Calculated properties

Sr2AuIn [P4/mmm] by r2SCAN -> (ρλ)_max (worst transport axis) 19.3 ×10⁻¹⁶ Ω m²
LaCe2GeN5 [I4/mcm] by HSE06 -> calculated lowest direct bandgap 1.83 eV, calculated band gap with SOC 1.79 eV